Q: What does r²SCAN give for Ti4ZrN5 (space group I4/m)?
A: The volumetric mass density is 5.82 g/cm³, the signed distance to the hull of all other phases (positive above) is 48 meV atom⁻¹, the cohesion energy is 6.73 eV atom⁻¹ and the DOS at the Fermi level is 0.43 per eV per atom.

Task: estimate the r2SCAN+rVV10 result for CsGe2Ta8Te8 (space group P422).
Answer: mean specific surface energy of the Wulff polyhedron 0.24 J/m^2, area fraction of the dominant facet family in the Wulff shape 62 %, flatness of the crystal's equilibrium form 1, elongation of the crystal's equilibrium form 6.55, Wulff crystal sphericity 0.66 and ΔEf (5 nm particle) -0.432 eV atom⁻¹

Task: estimate the r2SCAN+rVV10 result for AsSe2 (space group P21/c).
Answer: calculated ΔE (lowest direct gap − fundamental gap, free-standing 1L) 0.05 eV, monolayer ionization potential 5.22 eV, vacuum level difference across the freestanding monolayer 0.00 eV, calculated band gap increase from bulk to freestanding monolayer 0.48 eV and net magnetic moment per unit area of a freestanding monolayer 0 μB per nm²

Q: What does r²SCAN give for Zr4Ge3Si5 (101) (space group Amm2)?
A: The E_surf is 1.35 J/m^2.